DFT results

Fe7C3 in #186 by r²SCAN => density of electronic states at εF 0.46 per eV per atom